PBE predicts that Al1 In1 N3 Sc1 (space group P3m1) has a bulk modulus of 195 GPa.